DFT results

According to PET-OMat-S (machine-learned potential), the point defect V$_{As}^{0}$ in CuCoAs (P4/nmm) (24-atom supercell, elemental reference states) has a formation energy E$_{f}$ of 2.0 eV. According to MS2, the point defect Ga$_{In}^{0}$ (site 1 of 2) in In$_{2}$Ga$_{3}$AlN$_{6}$ (R3) (24-atom supercell, elemental reference states) (remark: doubtful: it includes the strain energy of another functional's geometry) has a formation energy E$_{f}$ of -1.4 eV. At the r²SCAN+D3(BJ) level, the point defect Bi$_{Te}^{0}$ in In$_{5}$Bi$_{2}$Te (Fmm2) (32-atom supercell, elemental reference states) shows a formation energy E$_{f}$ of 0.6 eV. According to PET-OMat-S (machine-learned potential), the point defect V$_{N}^{0}$ in InN (36-atom host supercell, In-rich regime) has a formation energy E$_{f}$ of 1.1 eV. At the DFT-PBEsol level, the point defect Vac$_{N}^{0}$ (next to 4 Hf, 1 Ti and 1 V) in HfTi$_{2}$VN$_{4}$ (P4mm) (32-atom supercell, elemental reference states) (remark: doubtful: the cells may be in different spin or electronic states, so their differences needn't come from the stated change) shows a formation energy E$_{f}$ of 3.1 eV. According to DFT-r2SCAN, the point defect V$_{Y}^{0}$ (site 2 of 2) in Y$_{2}$In$_{3}$Al$_{3}$N$_{8}$ (P-4) (32-atom supercell, elemental reference states) has a formation energy E$_{f}$ of 8.8 eV. At the DFT-HSE06 level, the point defect V$_{Ga}^{0}$ (site 1 of 3) in Ga$_{5}$N$_{2}$As$_{3}$ (C2) (30-atom supercell, elemental reference states) (remark: doubtful: it includes the strain energy of another functional's geometry) shows a formation energy E$_{f}$ of 3.7 eV. At the r²SCAN+rVV10 level, a neutral Ga interstitial in CsFeGaF6 (P312) (27-atom cell, from the pure elements) (remark: doubtful: it includes the strain energy of another functional's geometry) shows a formation energy E$_{f}$ of 3.2 eV. According to r²SCAN+rVV10, the point defect Pd$_{Se}^{0}$ in a sheet of PdSeO$_{3}$ (40-atom supercell, elemental reference states) has a formation energy E$_{f}$ of 3.4 eV. According to SCAN+rVV10, the point defect V$_{As}^{0}$ (site 4 of 5) in In$_{2}$Ga$_{4}$As$_{5}$Sb (Pm) (48-atom supercell, elemental reference states) (remark: doubtful: it includes the strain energy of another functional's geometry) has a formation energy E$_{f}$ of 2.8 eV. According to DFT-HSE06, the point defect V$_{Pd}^{0}$ in PdNi$_{3}$GeSi$_{3}$ (Pm) (32-atom supercell, elemental reference states) (remark: doubtful: it includes the strain energy of another functional's geometry) has a formation energy E$_{f}$ of 2.3 eV. At the DFT-r2SCAN level, the point defect V$_{Cu}^{0}$ in Ca$_{2}$Pt$_{3}$Cu (R-3m) (24-atom supercell, elemental reference states) shows a formation energy E$_{f}$ of 1.3 eV. At the DFT-r2SCAN level, a neutral molybdenum interstitial (Mo_i) in Ti7MoCN3 (Cm, #8) (36-atom host supercell, chemical potentials taken from the elemental phases) shows a formation energy E$_{f}$ of 4.0 eV. According to DFT-PBEsol, the point defect V$_{In}^{0}$ (site 3 of 5) in In$_{5}$GaP$_{5}$As (P3m1) (48-atom supercell, elemental reference states) (remark: doubtful) has a formation energy E$_{f}$ of 3.6 eV. According to DFT-r2SCAN, the point defect V$_{Mo}^{0}$ (3-fold site) in Zr$_{2}$Mo$_{2}$C$_{3}$ (R3m) (28-atom supercell, elemental reference states) has a formation energy E$_{f}$ of 2.6 eV. At the SCAN+rVV10 level, the point defect Au$_{Sr}^{0}$ in Sr$_{2}$PtAuN (P4/mmm) (30-atom supercell, elemental reference states) (remark: doubtful: it includes the strain energy of another functional's geometry) shows a formation energy E$_{f}$ of 3.5 eV. According to DFT-HSE06, the point defect V$_{Ag}^{0}$ in Ni$_{4}$AgIn (F-43m) (24-atom supercell, elemental reference states) (remark: not the ground state; doubtful: it includes the strain energy of another functional's geometry) has a formation energy E$_{f}$ of 1.1 eV. According to DFT-PBEsol, the point defect V$_{Ga}^{0}$ (3-fold site) in Zr$_{2}$Cu$_{2}$Ga$_{3}$ (P2$_{1}$/m) (28-atom supercell, elemental reference states) has a formation energy E$_{f}$ of 2.1 eV. According to rev-vdW-DF2, the point defect V$_{Hf}^{0}$ in ScHf$_{6}$N$_{8}$ (Fm-3m) (30-atom supercell, elemental reference states) (remark: doubtful: it includes the strain energy of another functional's geometry) has a formation energy E$_{f}$ of 5.7 eV. At the r²SCAN+D3(BJ) level, the point defect V$_{Mg}^{0}$ in MgY$_{2}$HfO$_{6}$ (R3) (40-atom supercell, elemental reference states) (remark: doubtful: the cell isn't fully relaxed) shows a formation energy E$_{f}$ of 9.9 eV. At the DFT-PBEsol level, the point defect V$_{P}^{0}$ (site 1 of 3) in Ga$_{2}$Al$_{3}$N$_{2}$P$_{3}$ (P1) (30-atom supercell, elemental reference states) (remark: doubtful) shows a formation energy E$_{f}$ of 2.8 eV. At the DFT-HSE06 level, a neutral Li interstitial in NaTlCdTe2 (C2/m) (30-atom cell, from the pure elements) (remark: doubtful: it includes the strain energy of another functional's geometry) shows a formation energy E$_{f}$ of 0.0 eV. According to optPBE-vdW, the point defect Al$_{i}^{0}$ in AlBrI$_{2}$ (Cm) (36-atom supercell, elemental reference states) (remark: doubtful: it includes the strain energy of another functional's geometry) has a formation energy E$_{f}$ of 2.3 eV. At the DFT-r2SCAN level, the point defect Ca$_{i}^{0}$ in Ca$_{2}$Pt$_{3}$InAl$_{4}$ (P-4m2) (30-atom supercell, elemental reference states) shows a formation energy E$_{f}$ of 2.5 eV.